Task: estimate the HSE06+D3 result for a sheet of CaFAt in P4/nmm (2 layers).
Answer: calculated smallest direct gap 4.289 eV

Q: What does DFT (r2SCAN) give for substitutional Ni on the Au site (NiAu) in Nb2Ru2Au in P4/mbm (1/6 substitution)?
A: The unit-cell parameter a is 7.325 angstrom, the lattice parameter c is 3.049 angstrom, the average bond length at the dopant site (14 nearest neighbors) is 2.986 angstrom and the change in average atomic volume is -0.721 %.

Q: What does DFT (r2SCAN) give for substitutional Lu on the Y site (LuY) in YPt2Ni3 in P6/mmm (1/6 substitution) (remark: doubtful)?
A: The spin polarization near the Fermi level is -41.74 %, the net μ_spin per cell is 11.23 μ_B and the highest spin moment of any atom is 0.636 μ_B.

Q: What does SevenNet-0 (machine-learned potential) give for the (010) surface of AgCo2NiF8 in Cmmm (10.2 Å film) (remark: not the ground state)?
A: The γ_surf is 0.28 J m⁻².

Task: estimate the AM05 result for Zn2SiGeP3Sb in P1.
Answer: calculated band gap 0.75 eV

Task: estimate the TM result for VTeSe4 in P-1.
Answer: DOS near EF (about ±0.4 eV) 0.411 states/eV per atom

Task: estimate the DFT (r2SCAN) result for Ti3TaNb2Ru6(10-10) in P-3m1 (slab thickness = 11.4 Å).
Answer: calculated band gap 0.00 eV

Task: estimate the DFT (r2SCAN) result for substitutional Sn on the In site (SnIn) (site 2 of 6) in In6NP3As2 in Pm (1/12 substitution).
Answer: unit-cell parameter a 7.148 angstrom, unit-cell parameter b 4.132 angstrom, lattice parameter c 10.07 angstrom, average bond length at the dopant site (4 nearest neighbors) 2.579 angstrom and change in average atomic volume 0.743 %

Q: What does EV93 give for Ni3Sb(100) in I4/mmm (slab thickness = 9.2 Å)?
A: The WF is 4.07 eV.

Q: What does DFT (r2SCAN) give for Ru3CoNi2(010) in Cm (slab thickness = 6.5 Å) (remark: doubtful)?
A: The net magnetization is 0.63 Bohr magnetons per atom.

Q: What does DFT (r2SCAN) give for neutral Zn on the Ir site (ZnIr) in YIrZn4 in F-43m (24-atom host supercell)?
A: The mean outward NN displacement Δr around the defect is 0.014 angstrom and the displacement d_max of the most displaced host atom is 0.025 angstrom.

Q: What does hybrid DFT (HSE06) give for a neutral Hf-site vacancy (VHf) in HfZr3Sb2P2 in P3m1 (32-atom host supercell)?
A: The DOS near EF (about ±0.4 eV) is 0.367 states/eV per atom.

Task: estimate the r2SCAN+D3(BJ)-ATM result for Ba2PtGa(11-20) in R3m (slab thickness = 9.0 Å).
Answer: calculated band gap 0.00 eV

Task: estimate the r2SCAN+rVV10 result for LiLa2FeO6 in R-3 (remark: not the ground state).
Answer: highest spin moment of any atom 2.448 μ_B

Q: What does PET-OMat-S (machine-learned potential) give for Y2PdGa in P4/mmm?
A: The Voigt–Reuss–Hill shear modulus is 33.03 GPa, the isotropic Young's modulus in the Voigt–Reuss–Hill (VRH) scheme is 86.31 GPa, the C11 is 117.1 GPa, the C12 is 56.76 GPa, the C13 is 56.83 GPa and the C33 is 97.25 GPa.

Task: estimate the DFT (r2SCAN) result for IrCo3Ni2(11-20) in P3m1 (slab thickness = 3.8 Å).
Answer: WF 4.50 eV

Q: What does rVV10 give for substitutional P on the O site (PO) (3-fold site) in LiH3O2 in C2/m (1/16 substitution)?
A: The net μ_spin per cell is 1 μ_B and the highest spin moment of any atom is 0.113 μ_B.

Q: What does r2SCAN+SOC give for Zr5TaCoGa2 in Ama2 (two widely spaced dopants)?
A: The DOS near EF (about ±0.4 eV) is 0.946 states/eV per atom.

Q: What does PBEsol+D3(BJ) give for Sb6S2Se2Te5 in P-1 (remark: doubtful)?
A: The DOS near EF (about ±0.4 eV) is 0.139 states/eV per atom.

Q: What does DFT (PBEsol) give for In3GaAl2As5P in Cm?
A: The hole effective mass (harmonic mean over directions) is 0.105 m0 and the enthalpy of mixing ΔH_mix from the Cm end members In3GaAl2As6 and In3GaAl2P6 is 0.135 meV per atom.

Task: estimate the DFT (LDA) result for Cu2Al(001) in Cmcm (slab thickness = 4.2 Å).
Answer: DOS near EF (about ±0.2 eV) 0.483 states/eV per atom

Task: estimate the OFR2 result for substitutional As on the Sn site (AsSn) (site 3 of 4) in MgLa2Sn9 in P4/mmm (1/18 substitution).
Answer: DOS near EF (about ±0.4 eV) 0.530 states/eV per atom

Task: estimate the hybrid DFT (HSE06) result for a neutral As-site vacancy (VAs) in Ta3As in P1 (in the arsenic-rich limit, using a cell of 32 atoms) (remark: doubtful: it includes the strain energy of another functional's geometry).
Answer: formation energy E_f 3.80 eV

Q: What does DFT (r2SCAN) give for Y6CoCu5(001) in Immm (slab thickness = 7.2 Å)?
A: The average nearest-neighbour interatomic distance is 2.859 angstrom, the slab thickness between the outermost nuclei is 4.756 angstrom and the shortest interatomic distance is 2.793 angstrom.